Computed values

- TaNbO5 (space group No. 9), negative charge carriers (e⁻): r2SCAN + SOC (S²σ/τ)_max at room temperature 6.5 ×10¹⁰ W/(m K² s), (S²σ/τ)_max at T = 600 K 16 ×10¹⁰ W/(m K² s), (S²σ/τ)_max at T = 900 K 21 ×10¹⁰ W/(m K² s)
- AgTaS3 (space group No. 63): r²SCAN theoretical band gap in the presence of spin-orbit coupling 0.00 eV
- SrV2O6 (space group No. 162), holes: HSE06 + SOC Seebeck coefficient at 900 K and a carrier concentration of 1e+18 cm⁻³ 855 μV/K, Seebeck coefficient at 900 K and a carrier concentration of 1e+19 cm⁻³ 657 μV/K, Seebeck coefficient at 900 K and a carrier concentration of 1e+20 cm⁻³ 459 μV/K, Seebeck coefficient at 900 K and a carrier concentration of 1e+21 cm⁻³ 265 μV/K
- BaPb2BrF5 (space group P4/nmm), at 300 K: r²SCAN median vg (heat carriers, lowest-κ direction) 1.0 km/s, τ_median of heat carriers along the axis of smallest κ 7.8 ps
- CrVMo2O6 (space group R3), at 600 K: r2SCAN+U ω at 50% κph accumulation 85 cm⁻¹, ω at 90% κph accumulation 225 cm⁻¹
- GeAsTe3 (space group P21/m), at 300 K: r2SCAN+rVV10 (remark: metallic, and in good metals electrons carry most of the heat; the lattice part leaves out scattering by electrons, so may be too high) electronic thermal conductivity at room temperature from the Wiedemann–Franz law (r2SCAN) 5.2 W/(m·K), lattice thermal conductivity κL 0.77 W/(m·K), isotopically pure lattice thermal conductivity 0.78 W/(m·K), phonon thermal conductivity κph in grains of size 100 nm 0.68 W/(m·K), lattice thermal diffusivity (D_lat) 0.55 mm²/s, ρc_v 1.41 MJ/(m³ K), heat-capacity-weighted anharmonic phonon linewidth as a percentage of frequency 6.4
- Mg2InTaN4 (space group No. 121): r²SCAN (remark: signs depend on the cell's orientation) d14 -3.9 pC/N, d36 -4.8 pC/N
- AgAlGeO4 (space group I-4): r²SCAN rms displacement of O along c at 298 K 0.116 angstrom, √⟨u_⊥c²⟩ of O at 298 K 0.101 angstrom
- Ba2MgAsP (space group No. 36): r2SCAN + SOC intrinsic carrier density at 600 K 2.2e+14 cm⁻³, intrinsic carrier density at 900 K 3.2e+16 cm⁻³
- AgMgGaTe3 (space group Cm), holes: HSE06 + SOC Seebeck coefficient at 600 K and a carrier concentration of 1e+18 cm⁻³ 584 μV/K, Seebeck coefficient at 600 K and a carrier concentration of 1e+19 cm⁻³ 387 μV/K, Seebeck coefficient at 600 K and a carrier concentration of 1e+20 cm⁻³ 199 μV/K, Seebeck coefficient at 600 K and a carrier concentration of 1e+21 cm⁻³ 49 μV/K
- TbPt2Si2 (space group I4/mmm): r²SCAN maximum phonon frequency 451 cm⁻¹, average phonon frequency 178 cm⁻¹, Debye temperature from the mean phonon frequency 342 K, largest phonon band gap 127 cm⁻¹, ZPE 33.2 meV per atom, mass-specific isochoric heat capacity at 298 K 0.189 kJ/(kg K)
- SrGdAgS3 (space group C2/m): r²SCAN (remark: has imaginary modes) phonon ω_min (imaginary modes negative) -12 cm⁻¹, maximum phonon frequency 303 cm⁻¹, highest longitudinal-optic mode frequency at the Brillouin zone centre 300 cm⁻¹
- Ti2Ru3Sb2 (space group No. 160): r²SCAN ωLO,max 308 cm⁻¹
- GeNF (space group No. 36): r2SCAN and r2SCAN+rVV10 ωLO,max 944 cm⁻¹
- BaHgO2 (space group No. 166), evaluated at temperature T = 600 K: r²SCAN upper cut-off frequency enclosing 50% of the integrated spectral thermal conductivity κ(ω) for 100 nm grains 37 cm⁻¹, upper cut-off frequency enclosing 90% of the integrated spectral thermal conductivity κ(ω) for 100 nm grains 112 cm⁻¹
- Ag2SnTeS2 (space group No. 44): r2SCAN+rVV10 and r2SCAN stiffness coefficient c11 79.9 GPa, stiffness coefficient c12 37.5 GPa, stiffness coefficient c13 48.7 GPa, stiffness coefficient c22 71.3 GPa, stiffness coefficient c23 43.6 GPa, stiffness coefficient c33 59.5 GPa
- A7 P (space group R-3m), at 300 K: r2SCAN+rVV10 Λ_median of heat-carrying phonons 28 nm, median vg (heat carriers) 3.5 km/s, thermal-conductivity-weighted median phonon lifetime 7.0 ps
- C15 MgCu2: r²SCAN ħω_max 38 meV
- barite-type EuSO4: HSE06 ε_inf 2.86, refractive index 1.69, optical anisotropy Δn 0.017, normal-incidence reflectivity from ε∞ 0.066, optical polarizability 7.03 Å³ per formula unit [experiment: refractive index = 1.666 (BaSO4 type, single crystal, at 589 nm, least principal value)]
- ZrAl3-type Pd3In (space group I4/mmm): r²SCAN plasma energy ħω_p 3.2 eV, rms Fermi velocity 0.64 ×10⁶ m/s, ħω_ln 12 meV, α²F(ω)/ω-weighted RMS phonon energy 14 meV, Eliashberg function moment 2∫ω α²F(ω) dω 16 meV², phonon energy ħω where cumulative λ(ω) reaches λ/2 13 meV
- Cu2CdSnTe2S2 (space group No. 42): r2SCAN+rVV10 cell volume per atom 25.1 Å³ per atom
- Mn3Al2Si3O12 garnet: r2SCAN+U total magnetic moment per atom 0.00 μB/atom
- YBO3 (space group No. 167): r²SCAN rms displacement of Y along c at 298 K 0.072 angstrom, √⟨u_⊥c²⟩ of Y at 298 K 0.078 angstrom, rms displacement of B along c at 298 K 0.085 angstrom, √⟨u_⊥c²⟩ of B at 298 K 0.073 angstrom, rms displacement of O along c at 298 K 0.106 angstrom, √⟨u_⊥c²⟩ of O at 298 K 0.088 angstrom
- BaLaCuO3 (space group No. 63): r²SCAN (remark: has imaginary modes; without LO-TO splitting) maximum zone-center phonon frequency (no LO-TO splitting) 658 cm⁻¹